Calculated properties

When an In atom (bonded to 5 O; to 6 O without the defect; 3.52 Å from the defect) at an O vacancy holding one H (charge -1; as H on metal; the missing O was bonded to 3 Ga; nearest metals Ga at 2.0 Å, Ga at 2.2 Å, Ga at 2.2 Å, Ga at 3.4 Å and In at 3.5 Å) in a-InGaO (In:Ga = 1:5) is calculated with LAK on r2SCAN geometries (remark: such values missed their lab check, which had only other elements; a learned potential made the glass; it may ionize in a larger cell; metals trap two of the electrons, and in HSE06 such forms are almost never as stable as charge +1), the ¹¹⁵In quadrupole coupling C_Q (eQV_zz/h) is 178 MHz.

We ran HSE06 on r2SCAN geometries on an In atom (bonded to 5 O; 3.31 Å from the defect) at an O vacancy holding two H (charge +2; as one H on metal and a hydroxyl; the missing O was bonded to 2 In and 2 Ga; nearest metals Ga at 2.0 Å, In at 2.3 Å, Ga at 2.3 Å, In at 3.0 Å and In at 3.3 Å) in amorphous In-Ga oxide (In:Ga = 1:1) (remark: such values missed their lab check, which had only other elements; a learned potential made the glass) and found that its ¹¹⁵In quadrupole coupling C_Q (eQV_zz/h) is -150 MHz.

We ran HSE06 on r2SCAN geometries on an In atom (bonded to 5 O; to 6 O without the defect; 3.19 Å from the defect) at an O vacancy holding two H (charge +2; as one H on metal and a hydroxyl; the missing O was bonded to 4 In; nearest metals In at 2.1 Å, In at 2.3 Å, In at 2.3 Å, In at 2.6 Å and Ga at 3.5 Å) in a-InGaZnO (In:Ga:Zn = 3:1:2) (remark: such values missed their lab check, which had only other elements; a learned potential made the glass) and found that its ¹¹⁵In quadrupole coupling C_Q (eQV_zz/h) is 74 MHz.

We ran HSE06 on r2SCAN geometries on an In atom (bonded to 5 O; 3.88 Å from the defect) at an O vacancy holding one H (charge -1; as H on metal; the missing O was bonded to 1 In, 1 Ga and 1 Zn; nearest metals Ga at 1.7 Å, In at 2.2 Å, Zn at 2.4 Å, Zn at 3.1 Å and Zn at 3.2 Å) in a-InGaZnO (In:Ga:Zn = 1:1:2) (remark: such values missed their lab check, which had only other elements; a learned potential made the glass; it may ionize in a larger cell; metals trap two of the electrons, and in HSE06 such forms are almost never as stable as charge +1) and found that its ¹¹⁵In quadrupole coupling C_Q (eQV_zz/h) is 240 MHz.

When an In atom (bonded to 6 O; to 5 O without the defect; 2.82 Å from the defect) at interstitial H (charge +1; as a hydroxyl; nearest metals In at 2.6 Å, In at 2.6 Å, In at 2.6 Å, In at 2.7 Å and In at 2.8 Å) in amorphous In2O3 is calculated with HSE06 on r2SCAN geometries (remark: such values missed their lab check, which had only other elements; a learned potential made the glass), the ¹¹⁵In quadrupole coupling C_Q (eQV_zz/h) is 216 MHz.

We ran r2SCAN on an In atom (bonded to 5 O at 2.05 to 2.34 Å) in a-InGaO (In:Ga = 2:1) (sample 4, generated by quenching, no defect introduced) (remark: such values missed their lab check, which had only other elements; a learned potential made the glass) and found that its ¹¹⁵In quadrupole coupling C_Q (eQV_zz/h) is -339 MHz and its electric-field-gradient (EFG) asymmetry η is 0.88.

When an In atom (bonded to 6 O; 3.59 Å from the defect) at an O vacancy holding two H (charge +2; as one H on metal and a hydroxyl; the missing O was bonded to 4 Zn; nearest metals Zn at 1.7 Å, Zn at 2.0 Å, Zn at 2.2 Å, Zn at 2.6 Å and In at 3.1 Å) in a-InZnO (In:Zn = 1:5) is calculated with LAK on r2SCAN geometries (remark: such values missed their lab check, which had only other elements; a learned potential made the glass; includes a lasting rearrangement of the glass; the sign means little, as η is near 1), the ¹¹⁵In quadrupole coupling C_Q (eQV_zz/h) is 87 MHz.

When an In atom (bonded to 6 O; 3.94 Å from the defect) at an O vacancy (charge +2; the missing O was bonded to 2 In and 1 Zn; nearest metals Zn at 1.5 Å, In at 2.1 Å, Zn at 2.7 Å, In at 2.9 Å and Zn at 3.1 Å) in a-InZnO (In:Zn = 2:1) is calculated with LAK on r2SCAN geometries (remark: such values missed their lab check, which had only other elements; a learned potential made the glass), the ¹¹⁵In quadrupole coupling C_Q (eQV_zz/h) is 335 MHz.

We ran LAK on r2SCAN geometries on an In atom (bonded to 6 O; to 5 O without the defect; 2.99 Å from the defect) at interstitial H (charge +1; as a hydroxyl; nearest metals Zn at 2.5 Å, In at 2.8 Å, In at 2.9 Å, In at 3.0 Å and In at 3.0 Å) in amorphous In-Ga-Zn oxide (In:Ga:Zn = 10:1:1) (remark: such values missed their lab check, which had only other elements; a learned potential made the glass; the structure isn't a minimum in HSE06; includes a lasting rearrangement of the glass; the sign means little, as η is near 1) and found that its ¹¹⁵In quadrupole coupling C_Q (eQV_zz/h) is -201 MHz.

When an In atom (bonded to 5 O at 2.09 to 2.21 Å) in a-InZnO (In:Zn = 1:2) (sample 3, generated by quenching, no defect introduced) is calculated with r2SCAN (remark: such values missed their lab check, which had only other elements; a learned potential made the glass), the ¹¹⁵In quadrupole coupling C_Q (eQV_zz/h) is 213 MHz and the electric-field-gradient (EFG) asymmetry η is 0.53.

We ran HSE06 on r2SCAN geometries on an In atom (bonded to 6 O; 2.33 Å from the defect) at an O vacancy with one H 5.5 Å away (charge +1; as H on metal; the missing O was bonded to 1 In and 2 Ga; the metals nearest to the vacant site are Ga at 1.8 Å, Ga at 2.1 Å, In at 2.3 Å, Ga at 2.8 Å and Ga at 3.3 Å) in a-InGaZnO (In:Ga:Zn = 2:3:1) (remark: such values missed their lab check, which had only other elements; a learned potential made the glass; the sign means little, as η is near 1) and found that its ¹¹⁵In quadrupole coupling C_Q (eQV_zz/h) is -268 MHz.

We ran r2SCAN on an In atom (bonded to 5 O; 2.20 Å from the defect) at an O vacancy (charge +2; the missing O was bonded to 1 In and 2 Zn; nearest metals Zn at 2.2 Å, In at 2.2 Å, Zn at 2.2 Å, Zn at 2.5 Å and Zn at 2.8 Å) in amorphous In-Zn oxide (In:Zn = 1:3) (remark: such values missed their lab check, which had only other elements; a learned potential made the glass) and found that its ¹¹⁵In quadrupole coupling C_Q (eQV_zz/h) is -220 MHz and its electric-field-gradient (EFG) asymmetry η is 0.42.

We ran HSE06 on r2SCAN geometries on an In atom (bonded to 4 O; to 5 O without the defect; 2.41 Å from the defect) at an O vacancy (charge +2; the missing O was bonded to 3 In; nearest metals In at 2.1 Å, In at 2.2 Å, In at 2.4 Å, Ga at 3.2 Å and In at 3.3 Å) in amorphous InGaZnO4 (remark: such values missed their lab check, which had only other elements; a learned potential made the glass) and found that its ¹¹⁵In quadrupole coupling C_Q (eQV_zz/h) is 100 MHz.

We ran LAK on r2SCAN geometries on an In atom (bonded to 5 O; 3.93 Å from the defect) at an O vacancy with one H 3.6 Å away (charge -1; as H on metal; the missing O was bonded to 3 In and 1 Ga; the metals nearest to the vacant site are Ga at 1.3 Å, In at 1.7 Å, In at 2.6 Å, In at 2.6 Å and In at 3.7 Å) in a-InGaO (In:Ga = 3:1) (remark: such values missed their lab check, which had only other elements; a learned potential made the glass; metals trap two of the electrons, and in HSE06 such forms are almost never as stable as charge +1) and found that its ¹¹⁵In quadrupole coupling C_Q (eQV_zz/h) is -151 MHz.

We ran r2SCAN on an In atom (bonded to 5 O; to 4 O without the defect; 2.72 Å from the defect) at interstitial H (charge +1; as a hydroxyl; nearest metals Zn at 2.5 Å, Ga at 2.5 Å, Zn at 2.5 Å, In at 2.7 Å and In at 2.7 Å) in a-InGaZnO (In:Ga:Zn = 2:1:2) (remark: such values missed their lab check, which had only other elements; a learned potential made the glass; includes a lasting rearrangement of the glass) and found that its ¹¹⁵In quadrupole coupling C_Q (eQV_zz/h) is 234 MHz and its electric-field-gradient (EFG) asymmetry η is 0.80.

We ran r2SCAN on an In atom (with a share of the trapped electrons; neighbours O at 2.21, 2.22, 2.24 and 2.29 Å; nearest metal Ga at 2.71 Å; 1.19 Å from the defect) at an O vacancy (charge 0; the missing O was bonded to 1 In and 2 Ga; nearest metals In at 1.2 Å, Ga at 1.6 Å, Ga at 3.2 Å, Ga at 3.3 Å and Ga at 3.4 Å) in a-InGaZnO (In:Ga:Zn = 1:4:1) (remark: such values missed their lab check, which had only other elements; a learned potential made the glass; includes a lasting rearrangement of the glass; the sign means little, as η is near 1) and found that its ¹¹⁵In quadrupole coupling C_Q (eQV_zz/h) is -295 MHz and its electric-field-gradient (EFG) asymmetry η is 0.91.

We ran LAK on r2SCAN geometries on an In atom (bonded to 5 O; 3.07 Å from the defect) at interstitial H (charge -1; as a hydroxyl; nearest metals Zn at 2.5 Å, Zn at 2.7 Å, In at 2.8 Å, In at 2.8 Å and In at 2.9 Å) in a-InZnO (In:Zn = 5:1) (remark: such values missed their lab check, which had only other elements; a learned potential made the glass; it may ionize in a larger cell; metals trap two of the electrons, and in HSE06 such forms are almost never as stable as charge +1) and found that its ¹¹⁵In quadrupole coupling C_Q (eQV_zz/h) is 206 MHz.

When an In atom (bonded to 6 O; 3.50 Å from the defect) at interstitial H (charge +1; as a hydroxyl; nearest metals In at 2.5 Å, Ga at 2.6 Å, Zn at 2.6 Å, In at 2.6 Å and In at 2.7 Å) in a-InGaZnO (In:Ga:Zn = 3:1:1) is calculated with HSE06 on r2SCAN geometries (remark: such values missed their lab check, which had only other elements; a learned potential made the glass), the ¹¹⁵In quadrupole coupling C_Q (eQV_zz/h) is 288 MHz.

When an In atom (neighbours O at 2.03, 2.07, 2.20 and 2.21 Å; H at 1.86 Å; nearest metal Ga at 3.10 Å; 1.86 Å from the defect) at interstitial H (charge -1; as H on metal; nearest metals In at 1.9 Å, In at 2.2 Å, In at 2.7 Å, In at 2.8 Å and Ga at 2.9 Å) in a-InGaZnO (In:Ga:Zn = 3:2:1) is calculated with LAK on r2SCAN geometries (remark: such values missed their lab check, which had only other elements; a learned potential made the glass; usually not the lowest form at this charge; the sign means little, as η is near 1), the ¹¹⁵In quadrupole coupling C_Q (eQV_zz/h) is 236 MHz and the electric-field-gradient (EFG) asymmetry η is 0.94.

We ran HSE06 on r2SCAN geometries on an In atom (bonded to 6 O; 2.80 Å from the defect) at interstitial H (charge +1; as a hydroxyl; nearest metals Zn at 2.4 Å, Zn at 2.4 Å, Zn at 2.5 Å, In at 2.8 Å and Ga at 2.8 Å) in a-InGaZnO (In:Ga:Zn = 1:3:6) (remark: such values missed their lab check, which had only other elements; a learned potential made the glass; includes a lasting rearrangement of the glass) and found that its ¹¹⁵In quadrupole coupling C_Q (eQV_zz/h) is -82 MHz.

We ran r2SCAN on an In atom (bonded to 6 O at 2.11 to 2.27 Å) in amorphous In-Ga-Zn oxide (In:Ga:Zn = 5:1:3) (defect-free, quenched sample 6) (remark: such values missed their lab check, which had only other elements; a learned potential made the glass) and found that its ¹¹⁵In quadrupole coupling C_Q (eQV_zz/h) is -170 MHz and its electric-field-gradient (EFG) asymmetry η is 0.72.

When an In atom (bonded to 5 O; 3.45 Å from the defect) at an O vacancy with one H 2.9 Å away (charge -1; as H on metal; the missing O was bonded to 2 In, 1 Ga and 1 Zn; the metals nearest to the vacant site are Ga at 1.6 Å, In at 1.9 Å, Zn at 2.3 Å, In at 2.3 Å and Zn at 3.0 Å) in a-InGaZnO (In:Ga:Zn = 2:1:1) is calculated with HSE06 on r2SCAN geometries (remark: such values missed their lab check, which had only other elements; a learned potential made the glass; it may ionize in a larger cell; metals trap two of the electrons, and in HSE06 such forms are almost never as stable as charge +1), the ¹¹⁵In quadrupole coupling C_Q (eQV_zz/h) is 265 MHz.

When an In atom (with a share of the trapped electrons; neighbours O at 2.09, 2.10 and 2.18 Å; nearest metal In at 2.96 Å; 3.32 Å from the defect) at interstitial H (charge -1; as a hydroxyl; nearest metals Zn at 2.6 Å, Zn at 2.6 Å, In at 2.7 Å, In at 2.7 Å and Zn at 3.0 Å) in amorphous In-Zn oxide (In:Zn = 1:1) is calculated with r2SCAN (remark: such values missed their lab check, which had only other elements; a learned potential made the glass; it may ionize in a larger cell; metals trap two of the electrons, and in HSE06 such forms are almost never as stable as charge +1; includes a lasting rearrangement of the glass; the sign means little, as η is near 1), the ¹¹⁵In quadrupole coupling C_Q (eQV_zz/h) is 187 MHz and the electric-field-gradient (EFG) asymmetry η is 0.84.

When an In atom (bonded to 5 O at 2.01 to 2.19 Å) in a-InGaZnO (In:Ga:Zn = 1:2:1) (sample 5, generated by quenching, no defect introduced) is calculated with r2SCAN (remark: such values missed their lab check, which had only other elements; a learned potential made the glass), the ¹¹⁵In quadrupole coupling C_Q (eQV_zz/h) is 244 MHz and the electric-field-gradient (EFG) asymmetry η is 0.64.